[r2SCAN+rVV10] Ba11P10 (I4/mmm): Fermi-level DOS projected onto Ba 5d orbitals (per eV per Ba atom) = 0.17, Fermi-level DOS projected onto P 3p orbitals (per eV per P atom) = 0.43
[DFT-r2SCAN] Ag2BaSn2 (P4/nmm): Fermi-level DOS projected onto Ba 5d orbitals (per eV per Ba atom) = 0.51, Fermi-level DOS projected onto Ag 4d orbitals (per eV per Ag atom) = 0.084, Fermi-level DOS projected onto Sn 5s orbitals (per eV per Sn atom) = 0.059, Fermi-level DOS projected onto Sn 5p orbitals (per eV per Sn atom) = 0.66
[DFT-r2SCAN] Cu2Ge (P4/nmm): Fermi-level DOS projected onto Cu 3d orbitals (per eV per Cu atom) = 0.13, Fermi-level DOS projected onto Ge 4s orbitals (per eV per Ge atom) = 0.064, Fermi-level DOS projected onto Ge 4p orbitals (per eV per Ge atom) = 0.54
[DFT-r2SCAN] Ag6Al4Y (P-6m2): Fermi-level DOS projected onto Y 4d orbitals (per eV per Y atom) = 0.96, Fermi-level DOS projected onto Ag 4d orbitals (per eV per Ag atom) = 0.061, Fermi-level DOS projected onto Al 3p orbitals (per eV per Al atom) = 0.41
[DFT-r2SCAN] AsGa3V12 (Pmmm): Fermi-level DOS projected onto V 3d orbitals (per eV per V atom) = 1.44, Fermi-level DOS projected onto Ga 4s orbitals (per eV per Ga atom) = 0.021, Fermi-level DOS projected onto Ga 4p orbitals (per eV per Ga atom) = 0.29, Fermi-level DOS projected onto As 4s orbitals (per eV per As atom) = 0.019, Fermi-level DOS projected onto As 4p orbitals (per eV per As atom) = 0.13
[r2SCAN+rVV10] As2Ca6Pt (P-62m): Fermi-level DOS projected onto Ca 3d orbitals (per eV per Ca atom) = 0.32, Fermi-level DOS projected onto Pt 5d orbitals (per eV per Pt atom) = 0.047, Fermi-level DOS projected onto As 4s orbitals (per eV per As atom) = 0.008, Fermi-level DOS projected onto As 4p orbitals (per eV per As atom) = 0.14
[r2SCAN+rVV10] AgSbTe (C2/m): Fermi-level DOS projected onto Ag 4d orbitals (per eV per Ag atom) = 0.067, Fermi-level DOS projected onto Sb 5s orbitals (per eV per Sb atom) = 0.048, Fermi-level DOS projected onto Sb 5p orbitals (per eV per Sb atom) = 0.45, Fermi-level DOS projected onto Te 5s orbitals (per eV per Te atom) = 0.016, Fermi-level DOS projected onto Te 5p orbitals (per eV per Te atom) = 0.35
[r2SCAN+rVV10] Y2Ag3GeTe6 (C2/m): Fermi-level DOS projected onto Ag 4d orbitals (per eV per Ag atom) = 0.13, Fermi-level DOS projected onto Y 4d orbitals (per eV per Y atom) = 0.10, Fermi-level DOS projected onto Ge 4s orbitals (per eV per Ge atom) = 0.20, Fermi-level DOS projected onto Ge 4p orbitals (per eV per Ge atom) = 0.14, Fermi-level DOS projected onto Te 5s orbitals (per eV per Te atom) = 0.011, Fermi-level DOS projected onto Te 5p orbitals (per eV per Te atom) = 0.49